First-principles data

[r2SCAN] LaAcO2Te (space group I4mm): electron density-of-states effective mass = 0.75 m0, effective electron mass m_n* in the direction of lowest mass = 0.49 m0, electron effective mass in the heaviest direction = 2.35 m0, energy of the next band above the CBM at the same k-point, relative to the CBM = 0.24 eV, valence-band DOS effective mass = 3.70 m0, smallest principal effective mass of holes = 0.44 m0
[r2SCAN+rVV10] orthorhombic SiSe2: electron density-of-states effective mass = 0.75 m0, effective electron mass m_n* in the direction of lowest mass = 0.50 m0, electron effective mass in the heaviest direction = 1.51 m0, energy of the next band above the CBM at the same k-point, relative to the CBM = 1.59 eV, valence-band DOS effective mass = 2.41 m0, smallest principal effective mass of holes = 1.15 m0
[r2SCAN+rVV10] TlYTe2 (space group R-3m): electron density-of-states effective mass = 2.99 m0, effective electron mass m_n* in the direction of lowest mass = 0.42 m0, electron effective mass in the heaviest direction = 5.34 m0, energy of the next band above the CBM at the same k-point, relative to the CBM = 0.62 eV, valence-band DOS effective mass = 0.22 m0, smallest principal effective mass of holes = 0.16 m0
[r2SCAN+rVV10] TlLaCd3Se5 (space group P3m1): electron density-of-states effective mass = 0.20 m0, effective electron mass m_n* in the direction of lowest mass = 0.19 m0, electron effective mass in the heaviest direction = 0.25 m0, energy of the next band above the CBM at the same k-point, relative to the CBM = 0.78 eV, valence-band DOS effective mass = 2.14 m0, smallest principal effective mass of holes = 0.54 m0
[r2SCAN] NbHSe2 (space group P6_3/mmc): electron density-of-states effective mass = 2.10 m0, effective electron mass m_n* in the direction of lowest mass = 0.53 m0, electron effective mass in the heaviest direction = 0.74 m0, energy of the next band above the CBM at the same k-point, relative to the CBM = 0.55 eV, valence-band DOS effective mass = 2.75 m0, smallest principal effective mass of holes = 0.96 m0
[r2SCAN] Sr2SnO4 (space group Cmce): electron density-of-states effective mass = 0.40 m0, effective electron mass m_n* in the direction of lowest mass = 0.37 m0, electron effective mass in the heaviest direction = 0.51 m0, energy of the next band above the CBM at the same k-point, relative to the CBM = 2.34 eV, valence-band DOS effective mass = 8.88 m0, smallest principal effective mass of holes = 4.24 m0
[r2SCAN] CaMn2Sb2 (space group P-3m1): electron density-of-states effective mass = 2.66 m0, effective electron mass m_n* in the direction of lowest mass = 0.78 m0, electron effective mass in the heaviest direction = 1.33 m0, energy of the next band above the CBM at the same k-point, relative to the CBM = 0.83 eV, valence-band DOS effective mass = 0.80 m0, smallest principal effective mass of holes = 0.32 m0
[r2SCAN+D4] CuHgSCl (space group Pmma): electron density-of-states effective mass = 0.40 m0, smallest splitting between the lowest and next conduction bands near the conduction band minimum = 0.73 eV, effective electron mass m_n* in the direction of lowest mass = 0.31 m0, electron effective mass in the heaviest direction = 0.66 m0, energy of the next band above the CBM at the same k-point, relative to the CBM = 0.87 eV, valence-band DOS effective mass = 3.57 m0
[r2SCAN] Bi2SiO5 (space group Aem2): electron density-of-states effective mass = 0.53 m0, effective electron mass m_n* in the direction of lowest mass = 0.36 m0, electron effective mass in the heaviest direction = 1.36 m0, energy of the next band above the CBM at the same k-point, relative to the CBM = 1.21 eV, valence-band DOS effective mass = 1.88 m0, smallest principal effective mass of holes = 0.74 m0
[r2SCAN] SnSiO4 (space group I4_1/amd): electron density-of-states effective mass = 0.30 m0, effective electron mass m_n* in the direction of lowest mass = 0.30 m0, electron effective mass in the heaviest direction = 0.32 m0, energy of the next band above the CBM at the same k-point, relative to the CBM = 2.04 eV, valence-band DOS effective mass = 2.99 m0, smallest principal effective mass of holes = 1.87 m0
[r2SCAN+rVV10] CsGeIBr2 (space group P31): electron density-of-states effective mass = 0.30 m0, effective electron mass m_n* in the direction of lowest mass = 0.20 m0, electron effective mass in the heaviest direction = 0.41 m0, energy of the next band above the CBM at the same k-point, relative to the CBM = 0.25 eV, valence-band DOS effective mass = 0.17 m0, smallest principal effective mass of holes = 0.15 m0
[r2SCAN+rVV10] CrSBr (space group Pmmn): electron density-of-states effective mass = 3.46 m0, effective electron mass m_n* in the direction of lowest mass = 0.23 m0, electron effective mass in the heaviest direction = 33.29 m0, energy of the next band above the CBM at the same k-point, relative to the CBM = 0.00 eV, valence-band DOS effective mass = 0.87 m0, smallest principal effective mass of holes = 0.50 m0